Relaxed structures from a DFT study of interstitial Al at the perfect screw dislocation in Si (Fd-3m)

They can include metastable forms and reference structures, such as a clean host or a free molecule. Learned potentials proposed many of the starting structures, and made any amorphous part.

The defect in the dipole's cell (AlSi576, charge +1), relaxed in r2SCAN:
577
Lattice="20.3435 -18.8596 1.9249 19.8426 18.8596 -1.9245 0 0 15.3992" pbc="T T T"
Si 28.892 9.821 -0.963
Si 13.288 8.961 -0.681
Si 26.657 9.086 -0.742
Si 24.422 5.985 -0.565
Si 13.281 6.606 -0.621
Si 24.412 13.013 -0.578
Si 17.763 5.88 -0.463
Si 19.979 6.689 -0.459
Si 19.973 9.046 -0.496
Si 15.506 9.772 -0.548
Si 22.192 9.856 -0.544
Si 15.506 12.129 -0.512
Si 22.188 12.212 -0.487
Si 17.724 12.935 -0.442
Si 17.788 3.526 -0.327
Si 17.704 15.289 -0.31
Si 19.914 16.108 -0.291
Si 13.571 -0.454 0.048
Si 15.735 0.365 -0.031
Si 39.06 0.387 0.01
Si 19.85 18.458 -0.044
Si 5.596 0.441 0.081
Si 28.778 0.536 0.267
Si 13.502 -2.812 0.356
Si 5.486 2.784 0.36
Si 34.523 3.47 0.386
Si 26.893 -2.713 0.474
Si 32.303 2.65 0.505
Si 11.318 -3.701 0.641
Si 7.719 3.504 0.611
Si 11.308 -6.019 0.715
Si 7.713 5.877 0.709
Si 30.02 6.681 0.836
Si 29.147 -9.039 0.938
Si 29.149 -6.672 0.877
Si 30.024 9.038 0.915
Si 9.056 -6.681 1.039
Si 9.932 9.004 0.985
Si 9.929 6.642 1.058
Si 31.366 -5.908 1.204
Si 27.761 3.709 1.222
Si 27.767 6.026 1.156
Si 12.166 9.753 1.202
Si 25.546 9.856 1.233
Si 31.357 -3.535 1.31
Si 14.41 5.843 1.349
Si 25.545 12.22 1.297
Si 6.764 -2.663 1.376
Si 12.205 2.675 1.351
Si 25.532 2.945 1.449
Si 16.632 6.647 1.438
Si 23.316 6.729 1.389
Si 16.627 9.003 1.392
Si 23.314 9.082 1.365
Si 18.847 9.809 1.43
Si 14.385 12.91 1.402
Si 4.545 -3.484 1.499
Si 33.587 -2.803 1.547
Si 14.425 3.486 1.492
Si 21.102 5.913 1.472
Si 18.839 12.164 1.477
Si 21.056 12.973 1.463
Si 10.286 -0.55 1.601
Si 18.912 2.743 1.631
Si 21.122 3.556 1.6
Si 21.029 15.326 1.605
Si 33.472 -0.459 1.815
Si 25.502 0.62 1.834
Si 23.345 -0.373 1.912
Si 2.197 0.416 1.907
Si 12.406 0.352 1.882
Si 18.986 0.393 1.901
Si 35.697 0.36 1.912
Si 16.781 -0.429 1.952
Si 6.676 -0.339 2.028
Si 19.156 -16.121 2.18
Si 21.368 -15.307 2.202
Si 21.146 -3.584 2.192
Si 16.826 -2.782 2.182
Si 23.358 -2.801 2.227
Si 21.346 -12.953 2.333
Si 19.074 -6.715 2.339
Si 14.615 -3.589 2.287
Si 35.653 2.704 2.263
Si 4.361 3.571 2.286
Si 16.878 -12.224 2.371
Si 23.566 -12.153 2.412
Si 16.869 -9.867 2.422
Si 23.565 -9.796 2.445
Si 19.091 -9.069 2.381
Si 14.632 -5.943 2.418
Si 21.297 -5.929 2.354
Al 25.653 -1.923 2.393
Si 14.655 -13.027 2.46
Si 25.802 -6.646 2.524
Si 10.154 -2.773 2.509
Si 31.151 3.484 2.548
Si 12.416 -9.087 2.618
Si 25.788 -9 2.588
Si 12.417 -6.739 2.627
Si 28.079 -3.533 2.653
Si 8.814 2.865 2.658
Si 31.149 5.85 2.688
Si 28.034 -5.893 2.76
Si 28.846 0.568 2.778
Si 8.711 0.559 2.932
Si 28.893 9.832 2.895
Si 7.935 -5.864 3.032
Si 32.515 -6.756 3.124
Si 28.899 2.876 3.07
Si 11.062 5.843 3.051
Si 26.661 6.724 3.145
Si 26.662 9.081 3.137
Si 7.946 -3.496 3.152
Si 11.062 3.477 3.186
Si 13.285 6.63 3.235
Si 13.281 8.992 3.176
Si 30.281 -2.787 3.278
Si 24.431 5.96 3.311
Si 15.506 9.779 3.303
Si 22.189 9.848 3.307
Si 15.501 12.135 3.338
Si 24.409 13.002 3.262
Si 24.442 3.61 3.429
Si 17.756 5.872 3.385
Si 19.975 6.681 3.389
Si 19.97 9.038 3.352
Si 22.186 12.203 3.361
Si 17.718 12.942 3.41
Si 34.723 -3.593 3.459
Si 3.395 -2.716 3.481
Si 15.563 2.698 3.472
Si 22.244 2.771 3.54
Si 17.778 3.516 3.52
Si 17.697 15.298 3.545
Si 36.931 -2.784 3.556
Si 19.907 16.111 3.564
Si 26.801 -0.212 3.736
Si 3.241 -0.377 3.821
Si 36.874 -0.431 3.786
Si 15.606 0.357 3.827
Si 22.293 0.419 3.83
Si 39.08 0.386 3.835
Si 19.83 18.46 3.83
Si 13.381 -0.46 3.929
Si 20.099 -0.398 3.851
Si 5.407 0.435 3.9
Si 32.5 0.353 3.864
Si 22.493 -16.094 4.101
Si 18.029 -15.345 4.138
Si 17.934 -3.573 4.127
Si 20.139 -2.747 4.119
Si 13.488 -2.804 4.206
Si 30.383 -0.557 4.152
Si 5.473 2.792 4.212
Si 34.516 3.487 4.248
Si 18.005 -12.988 4.275
Si 24.688 -12.936 4.339
Si 20.227 -12.182 4.268
Si 20.22 -9.824 4.31
Si 15.751 -6.729 4.331
Si 22.441 -6.66 4.312
Si 17.969 -5.928 4.259
Si 24.629 -3.518 4.27
Si 13.538 -12.243 4.43
Si 15.755 -9.086 4.363
Si 22.446 -9.022 4.356
Si 24.68 -5.882 4.408
Si 32.292 2.679 4.385
Si 26.912 -12.161 4.513
Si 13.536 -9.889 4.497
Si 26.917 -9.808 4.53
Si 11.257 -3.526 4.455
Si 26.943 -2.659 4.508
Si 7.658 3.679 4.498
Si 11.266 -5.9 4.552
Si 7.672 5.997 4.577
Si 29.162 -6.723 4.733
Si 30.018 6.653 4.68
Si 29.15 -9.074 4.788
Si 9.939 9.006 4.844
Si 30.018 9.017 4.759
Si 9.05 -6.665 4.899
Si 9.927 6.652 4.907
Si 31.411 -6.037 5.04
Si 27.802 5.889 5.022
Si 31.453 -3.719 5.126
Si 27.807 3.512 5.119
Si 12.166 9.765 5.082
Si 25.53 9.877 5.082
Si 6.772 -2.696 5.197
Si 12.214 2.646 5.229
Si 14.41 5.83 5.197
Si 23.31 6.723 5.245
Si 16.628 9 5.241
Si 23.31 9.079 5.218
Si 25.531 12.23 5.151
Si 4.551 -3.501 5.336
Si 25.568 2.807 5.349
Si 14.433 3.468 5.345
Si 21.096 5.91 5.32
Si 16.631 6.641 5.288
Si 18.849 9.808 5.278
Si 18.844 12.165 5.323
Si 14.389 12.909 5.263
Si 21.062 12.978 5.31
Si 33.624 -2.815 5.397
Si 21.116 3.552 5.447
Si 8.691 0.529 5.453
Si 18.905 2.739 5.476
Si 21.04 15.333 5.45
Si 33.667 -0.455 5.697
Si 6.571 -0.373 5.733
Si 18.968 0.388 5.727
Si 25.674 0.467 5.682
Si 16.778 -0.435 5.754
Si 23.462 -0.369 5.756
Si 2.195 0.415 5.806
Si 35.831 0.362 5.771
Si 12.301 0.321 5.876
Si 19.163 -16.125 6.024
Si 21.375 -15.317 6.047
Si 16.816 -2.784 6.028
Si 14.608 -3.596 6.133
Si 21.287 -3.535 6.062
Si 23.5 -2.706 6.126
Si 35.673 2.702 6.104
Si 4.357 3.569 6.142
Si 21.352 -12.962 6.181
Si 16.881 -12.213 6.224
Si 19.098 -9.053 6.234
Si 19.091 -6.697 6.192
Si 21.312 -5.89 6.209
Si 14.659 -13.016 6.321
Si 23.571 -12.163 6.261
Si 16.876 -9.856 6.274
Si 23.566 -9.808 6.296
Si 14.629 -5.95 6.259
Si 12.406 -9.09 6.441
Si 25.796 -9.038 6.433
Si 12.406 -6.733 6.429
Si 25.8 -6.68 6.382
Si 8.823 2.749 6.365
Si 31.121 3.48 6.429
Si 28.092 -3.61 6.504
Si 10.162 -2.884 6.502
Si 31.133 5.85 6.547
Si 28.037 -5.951 6.606
Si 30.363 -0.594 6.674
Si 28.89 9.816 6.738
Si 10.268 -0.579 6.781
Si 7.918 -5.86 6.891
Si 11.045 5.835 6.897
Si 26.652 6.729 6.948
Si 32.513 -6.741 7.024
Si 7.915 -3.496 7.031
Si 30.308 -2.904 6.971
Si 11.031 3.47 7.01
Si 13.29 8.958 7.022
Si 26.655 9.078 6.959
Si 28.913 2.753 7.065
Si 13.281 6.604 7.08
Si 24.412 13.013 7.122
Si 17.762 5.878 7.236
Si 24.436 5.938 7.154
Si 19.98 6.686 7.24
Si 19.973 9.043 7.203
Si 15.507 9.77 7.153
Si 22.192 9.855 7.158
Si 15.508 12.127 7.189
Si 22.187 12.212 7.213
Si 34.726 -3.597 7.321
Si 3.414 -2.718 7.323
Si 15.58 2.706 7.331
Si 24.445 3.583 7.276
Si 17.724 12.935 7.259
Si 36.93 -2.782 7.421
Si 22.236 2.773 7.388
Si 17.789 3.524 7.373
Si 17.707 15.29 7.394
Si 19.915 16.11 7.41
Si 32.397 0.318 7.568
Si 22.285 0.42 7.63
Si 13.57 -0.454 7.747
Si 3.371 -0.375 7.679
Si 20.08 -0.402 7.68
Si 26.674 -0.392 7.701
Si 36.874 -0.433 7.685
Si 15.734 0.365 7.668
Si 39.062 0.389 7.709
Si 19.85 18.46 7.656
Si 5.596 0.44 7.781
Si 20.151 -2.752 7.947
Si 22.487 -16.093 7.962
Si 18.04 -15.338 7.982
Si 17.94 -3.567 7.969
Si 28.785 0.53 7.983
Si 18.012 -12.985 8.122
Si 20.23 -12.182 8.113
Si 17.964 -5.922 8.106
Si 24.659 -3.516 8.092
Si 13.499 -2.812 8.057
Si 5.486 2.783 8.06
Si 34.524 3.47 8.086
Si 24.689 -12.936 8.199
Si 20.222 -9.827 8.157
Si 15.75 -9.083 8.213
Si 22.444 -9.026 8.202
Si 15.744 -6.726 8.181
Si 22.439 -6.669 8.154
Si 24.662 -5.873 8.25
Si 26.881 -2.714 8.249
Si 32.305 2.646 8.206
Si 13.523 -12.231 8.284
Si 13.522 -9.866 8.345
Si 11.316 -3.703 8.341
Si 7.718 3.502 8.312
Si 26.906 -12.142 8.413
Si 26.913 -9.794 8.41
Si 11.306 -6.021 8.415
Si 7.713 5.875 8.411
Si 30.014 6.671 8.538
Si 29.155 -9.071 8.648
Si 29.164 -6.716 8.59
Si 30.021 9.03 8.614
Si 9.054 -6.685 8.739
Si 9.935 8.994 8.695
Si 9.93 6.635 8.765
Si 31.372 -5.919 8.906
Si 27.75 3.687 8.931
Si 27.762 6.007 8.859
Si 12.167 9.75 8.905
Si 25.545 9.854 8.932
Si 31.383 -3.544 9.012
Si 25.545 12.218 8.996
Si 6.762 -2.663 9.076
Si 12.205 2.675 9.053
Si 14.411 5.842 9.05
Si 16.631 6.646 9.138
Si 23.318 6.721 9.087
Si 16.627 9.002 9.093
Si 23.316 9.077 9.063
Si 18.846 9.809 9.129
Si 14.386 12.909 9.104
Si 4.544 -3.484 9.199
Si 33.604 -2.807 9.248
Si 25.565 2.797 9.202
Si 14.425 3.485 9.192
Si 21.102 5.91 9.172
Si 18.839 12.164 9.177
Si 21.054 12.977 9.161
Si 10.287 -0.55 9.302
Si 18.912 2.739 9.33
Si 21.122 3.554 9.3
Si 21.029 15.329 9.306
Si 33.478 -0.462 9.515
Si 25.503 0.436 9.53
Si 23.339 -0.382 9.607
Si 2.197 0.418 9.607
Si 12.407 0.352 9.583
Si 18.984 0.389 9.598
Si 35.701 0.36 9.612
Si 16.78 -0.431 9.65
Si 6.676 -0.34 9.728
Si 19.156 -16.12 9.879
Si 21.368 -15.306 9.901
Si 21.279 -3.543 9.902
Si 16.827 -2.784 9.879
Si 23.49 -2.724 9.943
Si 21.347 -12.952 10.033
Si 19.087 -6.703 10.037
Si 14.616 -3.59 9.985
Si 35.655 2.704 9.962
Si 4.361 3.573 9.986
Si 16.88 -12.221 10.07
Si 23.566 -12.152 10.111
Si 16.873 -9.863 10.121
Si 23.566 -9.795 10.144
Si 19.096 -9.06 10.08
Si 14.631 -5.945 10.117
Si 21.305 -5.897 10.05
Si 14.656 -13.026 10.159
Si 25.795 -6.638 10.222
Si 10.152 -2.774 10.208
Si 31.154 3.483 10.249
Si 12.413 -9.091 10.318
Si 25.787 -8.992 10.286
Si 12.416 -6.742 10.326
Si 28.05 -3.507 10.295
Si 28.031 -5.876 10.428
Si 8.814 2.864 10.359
Si 31.151 5.848 10.387
Si 28.805 0.563 10.505
Si 8.711 0.558 10.632
Si 28.893 9.831 10.593
Si 7.935 -5.865 10.731
Si 32.517 -6.759 10.827
Si 28.905 2.87 10.772
Si 11.062 5.84 10.756
Si 26.66 6.723 10.842
Si 26.662 9.08 10.835
Si 7.945 -3.497 10.852
Si 30.256 -2.778 10.94
Si 11.063 3.476 10.889
Si 13.286 6.63 10.936
Si 13.282 8.992 10.878
Si 24.434 5.949 11.006
Si 15.507 9.779 11.004
Si 22.187 9.855 10.999
Si 15.501 12.135 11.04
Si 24.409 13.004 10.96
Si 24.445 3.595 11.117
Si 17.755 5.872 11.083
Si 19.973 6.683 11.086
Si 19.97 9.04 11.05
Si 22.185 12.208 11.056
Si 17.718 12.942 11.111
Si 34.724 -3.595 11.164
Si 3.395 -2.715 11.182
Si 15.563 2.698 11.172
Si 22.24 2.776 11.243
Si 17.777 3.516 11.217
Si 17.696 15.298 11.248
Si 36.932 -2.784 11.26
Si 19.906 16.112 11.266
Si 26.769 -0.326 11.412
Si 3.241 -0.376 11.521
Si 36.874 -0.431 11.487
Si 15.608 0.357 11.527
Si 22.284 0.426 11.512
Si 39.081 0.387 11.535
Si 19.83 18.461 11.531
Si 13.383 -0.461 11.63
Si 20.098 -0.399 11.55
Si 5.407 0.437 11.599
Si 32.5 0.355 11.559
Si 22.494 -16.093 11.8
Si 18.03 -15.345 11.837
Si 17.944 -3.572 11.817
Si 20.153 -2.751 11.789
Si 30.381 -0.552 11.834
Si 24.639 -3.495 11.932
Si 13.486 -2.804 11.902
Si 5.473 2.794 11.911
Si 34.519 3.488 11.948
Si 18.005 -12.989 11.974
Si 24.688 -12.934 12.038
Si 20.226 -12.182 11.967
Si 20.22 -9.825 12.008
Si 15.753 -6.728 12.029
Si 22.438 -6.663 12
Si 17.971 -5.926 11.954
Si 13.539 -12.242 12.13
Si 15.756 -9.085 12.061
Si 22.443 -9.022 12.053
Si 24.66 -5.856 12.098
Si 26.85 -2.654 12.053
Si 32.297 2.68 12.083
Si 26.911 -12.156 12.213
Si 13.537 -9.889 12.196
Si 26.914 -9.802 12.227
Si 11.255 -3.526 12.153
Si 7.659 3.681 12.198
Si 11.266 -5.9 12.25
Si 7.672 6 12.275
Si 29.153 -6.697 12.416
Si 30.02 6.656 12.378
Si 29.143 -9.055 12.482
Si 9.932 9.022 12.54
Si 30.019 9.019 12.458
Si 9.05 -6.665 12.597
Si 9.924 6.662 12.605
Si 31.404 -6.028 12.735
Si 27.803 5.895 12.72
Si 31.418 -3.708 12.809
Si 27.806 3.521 12.812
Si 12.162 9.772 12.779
Si 25.531 9.881 12.778
Si 25.532 12.233 12.849
Si 6.773 -2.695 12.896
Si 12.215 2.644 12.929
Si 14.411 5.829 12.897
Si 23.302 6.743 12.924
Si 16.629 9 12.941
Si 23.307 9.092 12.907
Si 4.552 -3.5 13.036
Si 25.566 2.821 13.042
Si 14.434 3.467 13.045
Si 21.094 5.918 13.019
Si 16.632 6.642 12.988
Si 18.849 9.809 12.977
Si 18.844 12.166 13.023
Si 14.384 12.913 12.962
Si 21.063 12.978 13.009
Si 33.602 -2.813 13.089
Si 21.11 3.561 13.142
Si 21.041 15.333 13.15
Si 8.692 0.529 13.152
Si 18.902 2.744 13.174
Si 25.668 0.485 13.34
Si 33.661 -0.453 13.395
Si 6.572 -0.372 13.432
Si 23.46 -0.364 13.436
Si 18.972 0.394 13.424
Si 16.782 -0.432 13.456
Si 2.195 0.416 13.506
Si 35.827 0.361 13.471
Si 12.303 0.321 13.576
Si 19.164 -16.124 13.724
Si 21.376 -15.315 13.747
Si 21.271 -3.536 13.747
Si 16.813 -2.784 13.713
Si 14.606 -3.596 13.828
Si 23.479 -2.71 13.781
Si 35.673 2.701 13.804
Si 4.357 3.572 13.842
Si 21.353 -12.96 13.88
Si 16.882 -12.213 13.923
Si 19.097 -9.054 13.932
Si 19.089 -6.698 13.889
Si 21.309 -5.891 13.899
Si 14.66 -13.015 14.02
Si 23.572 -12.159 13.96
Si 16.875 -9.856 13.973
Si 23.566 -9.802 13.992
Si 14.63 -5.949 13.957
Si 12.407 -9.089 14.139
Si 25.794 -9.024 14.13
Si 12.407 -6.732 14.128
Si 25.789 -6.661 14.06
Si 28.054 -3.524 14.06
Si 8.823 2.751 14.064
Si 31.124 3.483 14.124
Si 10.164 -2.883 14.201
Si 31.134 5.854 14.245
Si 28.016 -5.887 14.275
Si 30.359 -0.581 14.353
Si 10.268 -0.579 14.48
Si 7.919 -5.859 14.589
Si 11.045 5.839 14.592
Si 26.652 6.74 14.643
Si 32.506 -6.732 14.721
Si 7.917 -3.495 14.731
Si 30.277 -2.884 14.659
Si 11.031 3.472 14.707
Si 28.912 2.764 14.758
Si 24.415 3.647 14.925
Si 34.709 -3.594 15.016
Si 3.416 -2.718 15.023
Si 15.58 2.706 15.031
Si 36.919 -2.783 15.118
Si 22.231 2.786 15.082
Si 32.39 0.323 15.266
Si 22.3 0.428 15.312
Si 3.371 -0.375 15.379
Si 20.086 -0.388 15.384
Si 36.871 -0.433 15.385
Si 26.634 -0.328 15.39
Si 20.12 -2.741 15.613
Si 22.488 -16.091 15.662
Si 18.04 -15.339 15.682
Si 17.919 -3.567 15.66
Si 24.608 -3.542 15.739
Si 18.011 -12.986 15.822
Si 20.23 -12.183 15.812
Si 22.43 -6.673 15.848
Si 17.963 -5.924 15.802
Si 24.69 -12.932 15.898
Si 20.219 -9.829 15.855
Si 15.75 -9.083 15.912
Si 22.442 -9.03 15.902
Si 15.743 -6.726 15.88
Si 24.658 -5.891 15.949
Si 13.524 -12.23 15.983
Si 13.522 -9.865 16.044
Si 26.907 -12.136 16.11
Si 26.913 -9.785 16.105
